First-principles data

C17H15NNiO5S (space group No. 2) was studied in r2SCAN+rVV10 shifted to the HSE06 gap, where its refractive index at 589 nm (at 24° from b) equals 1.67, its refractive index at 589 nm (nearly perpendicular to the ab plane) equals 1.77 and its refractive index at 589 nm (at 41° from a) equals 1.94.
Rb2GaNpCl6 (space group No. 2) was studied in r2SCAN+rVV10, where its volume equals 32.3 Å³/atom.
RbDyO2 (space group No. 166) was studied in r2SCAN shifted to the HSE06 gap (remark: 4f levels left out), where its onset of direct absorption at 1 per μm equals 5.27 eV, its computed onset above band gap equals 0.20 eV, its onset of direct absorption at 10 per μm equals 5.58 eV, its direct absorption at 589 nm equals 0.00 per μm and its efficiency of an ideal solar cell 0.5 μm thick by direct absorption equals 0.0 %.
YIrAl4 (space group No. 51) was studied in r2SCAN, where its mean interband ε2 from 800 to 2500 nm equals 24.
Within r2SCAN shifted to the HSE06 gap, CsBiUO6 (space group No. 74) is found to have a refractive index at long wavelengths of 2.10, an electronic permittivity of 4.39, a refractive index at 589 nm of 2.23, a birefringence at long wavelengths of 0.108, a birefringence at 589 nm of 0.174 and an onset of direct absorption at 1 per μm of 2.72 eV.
La8IrGa2 (space group No. 12) was studied in r2SCAN, where its plasma frequency equals 2.17 eV, its rms Fermi velocity equals 2.54 ×10⁵ m/s, its resistivity times mean free path equals 28.5 ×10⁻¹⁶ Ω m², its lowest plasma frequency equals 2.03 eV, its highest plasma frequency equals 2.25 eV and its resistivity times mean free path along best axis equals 26.0 ×10⁻¹⁶ Ω m².
Sc6OsO12 (space group No. 148) was studied in r2SCAN, where its sizes of spin moments (with spin-orbit coupling, Os) equals 0.84 μB.
Within r2SCAN, ordered Li2Ge0.5Si0.5O3 (space group No. 5) is found to have an electron density of states mass of 0.68 m_e, an effective density of conduction states at 300 K of 1.4e+19 per cm³, a distance to the next conduction band of 2.63 eV, a hole mass of 2.3 m_e, a hole density of states mass of 2.8 m_e and an effective density of valence states at 300 K of 1.2e+20 per cm³.